Simulation summary

Fr4HfTe4 in I-42m | r2SCAN | atomic volume: 53.9 Å3/atom
hexagonal CuCaAs in P$\bar{6}$2m, No. 189 | MACE-MPA-0 (machine-learned potential) | lowest q = 0 optical phonon frequency ν$_{opt}$ (minus sign if imaginary): 68.13 1/cm
monoclinic AlZnCu$_{4}$ in C2/m, No. 12, (010) facet, 7.0 Å slab | r2SCAN | mean nearest-neighbour (NN) spacing: 2.512 angstrom | film thickness t from the outermost nuclear positions: 5.194 angstrom | minimum distance between any two atoms: 2.504 angstrom
tetragonal Zn$_{2}$IrMg in I$\bar{4}$m2, No. 119 | PET-MAD-S 1.6 (machine-learned potential) | single-crystal elastic constant C44: 78.37 GPa | isotropic Poisson ratio (VRH): 0.297 | longitudinal sound speed in the polycrystalline material: 4.484 km/s | speed of sound (shear waves, polycrystal): 2.409 km/s | θ$_{D}$^el: 329.5 K
trigonal Ga$_{2}$Ni$_{3}$Mn in P$\bar{3}$m1, No. 164, (10$\bar{1}$0) facet, 10.5 Å slab | PBEsol | WF: 4.77 eV
alpha-VSr$_{2}$O$_{4}$ in I4/mmm, No. 139 | PBEsol | density of states within about 0.2 eV of the Fermi energy: 0.333 states/eV per atom | spin polarisation near the Fermi level: 83.24 %
tetragonal WSi in P4/nmm, No. 129, (001) facet, 11.2 Å slab | HISS (remark: doubtful: it includes the strain energy of another functional's geometry) | γ$_{surf}$: 4.96 J/m²
orthorhombic GaCdNO in Pca2$_{1}$, No. 29 | r2SCAN | conduction-band effective mass: 0.14 m₀
MnPt2Zn8 in Immm, (001) surface, 10.5 Å film | HSE06 (remark: not the ground state) | WF: 4.31 eV
Ga$_{2}$Sr$_{2}$BaSi$_{2}$, (010)-oriented film, approximately 12 Å thick, indexed in the unit cell of the ordered structure | HISS | calculated energy gap: 0.00 eV
Sc5AsTe5 in C2/m, neutral Te vacancy (site 3 of 3), 33-atom cell, from the pure elements | HSE06 (remark: doubtful: it includes the strain energy of another functional's geometry) | defect formation energy: 3.82 eV
Ag2PbSnCl6 in R3, neutral Ag vacancy (site 1 of 2), 30-atom cell | r2SCAN | total magnetic moment per cell: 1 μ_B | maximum site-projected spin moment: 0.269 μ_B
Ti3NbCo8Al4 in Pm-3m | PBEsol | heat of formation: -0.59 eV atom⁻¹
ZnTi$_{2}$Ge$_{3}$, (110)-oriented film, ca. 8 Å thick, in the ordered crystal's own setting, outermost Ti sites occupied by Mn | r2SCAN | magnetic moment: 0.40 μB per atom
triclinic Zn$_{4}$Hg$_{2}$STe$_{5}$ in P1, No. 1 | HSE06 | calculated largest gap near E$_{F}$: 1.070 eV | calculated energy of the lowest unoccupied state relative to the highest occupied state: 1.070 eV
tetragonal MoW$_{5}$ in P4/mmm, No. 123, (101) facet, 12.0 Å slab | r2SCAN | γ$_{surf}$: 3.97 J/m²